Computed values

With r²SCAN+rVV10, we obtain for monoclinic (P21/c) ZrO2 with Sn on 25% of the cation sites (stress-free, one quasi-random Zr24Sn8O64 cell) a ⟨Z*⟩ of Sn of 4.50 e, a ⟨Z*⟩ of Zr of 5.27 e and a ⟨Z*⟩ of O of -2.54 e. Calculations on Sn-doped monoclinic Hf₀.₅Zr₀.₅O₂ (P21/c) with 6.25% of cation sites substituted (+2% biaxial strain relative to the polar phase's (001) plane, lowest-energy orientation for this phase, one Hf₁₅Zr₁₅Sn₂O₆₄ SQS cell) with r²SCAN+rVV10 yield a ⟨Z*⟩ of Sn of 4.55 e, a ⟨Z*⟩ of Hf of 5.17 e, a ⟨Z*⟩ of Zr of 5.25 e and a ⟨Z*⟩ of O of -2.58 e. Calculations on polar orthorhombic ZrO₂ (space group 29) with a cation-site Sn fraction of 3.12% (stress-free, Zr₃₁SnO₆₄ SQS supercell, one configuration) with r²SCAN+rVV10 yield a ⟨Z*⟩ of Sn of 4.62 e, a ⟨Z*⟩ of Zr of 5.37 e and a ⟨Z*⟩ of O of -2.67 e.